compound, system, method, remark, result
amorphous phase of In-Ga-Zn-O with 1:1:2 cation stoichiometry, "O atom (bonded to 1 Ga and 2 Zn; 2.88 Å from the defect) at an O vacancy holding one H (charge +1; as H on metal; the missing O was bonded to 1 In, 1 Ga and 2 Zn; nearest metals Zn at 1.9 Å, Ga at 1.9 Å, In at 2.2 Å, Zn at 2.4 Å and In at 3.4 Å)", DFT-r2SCAN, such values missed their lab check; a learned potential made the glass, C_Q(¹⁷O) 4.68 MHz; EFG asymmetry parameter η 0.72
low-density non-crystalline InGaZnO4 (mass density 4.75 g/cm³), "O atom (bonded to 1 In, 1 Ga and 1 Zn; 3.46 Å from the defect) at interstitial H (charge -1; as H on metal; nearest metals Ga at 1.5 Å, Ga at 3.2 Å and In at 4.0 Å)", LAK on r2SCAN geometries, such values missed their lab check; a learned potential made the glass; usually not the lowest form at this charge, C_Q(¹⁷O) 2.92 MHz
amorphous phase of In-Ga-Zn-O with 2:1:2 cation stoichiometry, "O atom (bonded to 2 In and 1 Zn at 1.97 to 2.13 Å), melt-quench model no. 3, without defects", HSE06 on r2SCAN geometries, such values missed their lab check; a learned potential made the glass, C_Q(¹⁷O) 4.19 MHz
a-Ga2O3, "O atom (bonded to 3 Ga at 1.92 to 2.03 Å), melt-quench model no. 2, without defects", r2SCAN with semicore states, such values missed their lab check; a learned potential made the glass, C_Q(¹⁷O) 3.37 MHz
amorphous phase of In-Ga-Zn-O with 2:2:1 cation stoichiometry, "O atom (bonded to 1 In and 2 Ga at 1.86 to 2.18 Å), melt-quench model no. 6, without defects", r2SCAN with semicore states, "such values missed their lab check; a learned potential made the glass; the sign means little, as η is near 1", C_Q(¹⁷O) 3.65 MHz
amorphous phase of In-Ga-Zn-O with 1:3:6 cation stoichiometry, "O atom (bonded to 1 In and 2 Zn; 2.22 Å from the defect) at interstitial H (charge +1; as a hydroxyl; nearest metals Zn at 2.5 Å, In at 2.5 Å, Zn at 2.8 Å, In at 2.8 Å and Zn at 2.8 Å)", LAK on r2SCAN geometries, "such values missed their lab check; a learned potential made the glass; the sign means little, as η is near 1", C_Q(¹⁷O) -3.50 MHz
amorphous In-Ga-Zn oxide (In:Ga:Zn = 1:1:4), "O atom (bonded to 1 Ga and 2 Zn; 4.00 Å from the defect) at an O vacancy (charge +2; the missing O was bonded to 4 Zn; nearest metals Zn at 2.0 Å, Zn at 2.1 Å, Zn at 2.2 Å, Zn at 2.8 Å and Zn at 3.3 Å)", LAK on r2SCAN geometries, such values missed their lab check; a learned potential made the glass, C_Q(¹⁷O) 3.70 MHz
amorphous In-Ga-Zn oxide (In:Ga:Zn = 2:1:1), "O atom (bonded to 2 In, 1 Ga and 1 Zn; 3.29 Å from the defect) at interstitial H (charge +1; as a hydroxyl; nearest metals Zn at 2.4 Å, Ga at 2.5 Å, In at 2.7 Å, Zn at 2.8 Å and Ga at 3.1 Å)", LAK on r2SCAN geometries, such values missed their lab check; a learned potential made the glass, C_Q(¹⁷O) 2.33 MHz
amorphous In-Zn-O with In:Zn = 1:1, "O atom (bonded to 2 In and 1 Zn; 3.60 Å from the defect) at an O vacancy (charge 0; the missing O was bonded to 3 In; nearest metals In at 1.8 Å, In at 1.9 Å, In at 2.7 Å, Zn at 3.0 Å and Zn at 3.3 Å)", HSE06 on r2SCAN geometries, such values missed their lab check; a learned potential made the glass, C_Q(¹⁷O) 4.60 MHz
amorphous phase of In-Ga-Zn-O with 10:1:1 cation stoichiometry, "O atom (of a hydroxyl; neighbours In at 2.18 Å (which has 5 O), In at 2.19 Å (5 O); H at 0.982 Å; 0.98 Å from the defect) at interstitial H (charge +1; as a hydroxyl; nearest metals In at 2.6 Å, In at 2.6 Å, In at 3.0 Å, In at 3.1 Å and In at 3.2 Å)", DFT-r2SCAN, "such values missed their lab check; a learned potential made the glass; includes a lasting rearrangement of the glass; the sign means little, as η is near 1", C_Q(¹⁷O) 5.67 MHz; EFG asymmetry parameter η 0.82
amorphous phase of In-Ga-Zn-O with 5:1:6 cation stoichiometry, "O atom (bonded to 4 Zn; 3.12 Å from the defect) at interstitial H (charge +1; as a hydroxyl; nearest metals Zn at 2.6 Å, In at 2.7 Å, In at 2.7 Å, In at 2.9 Å and Zn at 2.9 Å)", HSE06 on r2SCAN geometries, such values missed their lab check; a learned potential made the glass, C_Q(¹⁷O) 2.80 MHz
a-In2O3, "O atom (bonded to 3 In; 3.03 Å from the defect) at interstitial H (charge -1; as H on metal; nearest metals In at 1.9 Å, In at 2.0 Å, In at 2.9 Å, In at 3.0 Å and In at 3.2 Å)", HSE06 on r2SCAN geometries, such values missed their lab check; a learned potential made the glass; usually not the lowest form at this charge, C_Q(¹⁷O) 6.19 MHz
amorphous phase of In-Ga-Zn-O with 1:3:2 cation stoichiometry, "O atom (bonded to 1 Ga and 3 Zn at 1.88 to 2.10 Å), melt-quench model no. 5, without defects", DFT-r2SCAN, such values missed their lab check; a learned potential made the glass, C_Q(¹⁷O) 2.79 MHz; EFG asymmetry parameter η 0.29
amorphous phase of In-Ga-Zn-O with 1:2:1 cation stoichiometry, "O atom (bonded to 2 In and 1 Zn; 3.66 Å from the defect) at interstitial H (charge -1; as H on metal; nearest metals Zn at 1.6 Å, In at 2.2 Å, Ga at 2.2 Å, Ga at 3.3 Å and Zn at 3.6 Å)", LAK on r2SCAN geometries, such values missed their lab check; a learned potential made the glass; usually not the lowest form at this charge; includes a lasting rearrangement of the glass, C_Q(¹⁷O) 5.26 MHz
amorphous In-Ga oxide (In:Ga = 3:1), "O atom (bonded to 3 In and 1 Ga; 3.98 Å from the defect) at interstitial H (charge -1; as a hydroxyl; nearest metals In at 2.6 Å, In at 2.6 Å, In at 2.7 Å, Ga at 2.8 Å and Ga at 2.9 Å)", HSE06 on r2SCAN geometries, "such values missed their lab check; a learned potential made the glass; it may ionize in a larger cell; metals trap two of the electrons, and in HSE06 such forms are almost never as stable as charge +1", C_Q(¹⁷O) -2.29 MHz
amorphous Ga-Zn oxide (Ga:Zn = 5:1), "O atom (bonded to 3 Ga; 3.70 Å from the defect) at interstitial H (charge +1; as a hydroxyl; nearest metals Ga at 2.5 Å, Ga at 2.5 Å, Zn at 2.5 Å, Zn at 2.5 Å and Ga at 2.6 Å)", DFT-r2SCAN, such values missed their lab check; a learned potential made the glass; includes a lasting rearrangement of the glass, C_Q(¹⁷O) 5.25 MHz; EFG asymmetry parameter η 0.11
amorphous In-Ga-O with In:Ga = 1:1, "O atom (bonded to 2 In and 1 Ga; 3.39 Å from the defect) at an O vacancy holding two H (charge +2; as one H on metal and a hydroxyl; the missing O was bonded to 2 In and 1 Ga; nearest metals Ga at 1.9 Å, In at 2.3 Å, In at 2.3 Å, Ga at 3.6 Å and In at 3.7 Å)", HSE06 on r2SCAN geometries, such values missed their lab check; a learned potential made the glass, C_Q(¹⁷O) 5.64 MHz
amorphous phase of In-Ga-Zn-O with 3:1:2 cation stoichiometry, "O atom (bonded to 1 In, 1 Ga and 2 Zn; 3.16 Å from the defect) at an O vacancy holding one H (charge -1; as H on metal; the missing O was bonded to 2 In, 1 Ga and 1 Zn; nearest metals Ga at 1.9 Å, Zn at 1.9 Å, In at 2.1 Å, In at 2.3 Å and In at 3.7 Å)", HSE06 on r2SCAN geometries, "such values missed their lab check; a learned potential made the glass; metals trap two of the electrons, and in HSE06 such forms are almost never as stable as charge +1; the sign means little, as η is near 1", C_Q(¹⁷O) 3.19 MHz
amorphous phase of In-Ga-Zn-O with 4:2:3 cation stoichiometry, "O atom (bonded to 1 In, 2 Ga and 1 Zn at 1.89 to 2.61 Å), melt-quench model no. 2, without defects", DFT-r2SCAN, such values missed their lab check; a learned potential made the glass, C_Q(¹⁷O) -3.37 MHz; EFG asymmetry parameter η 0.86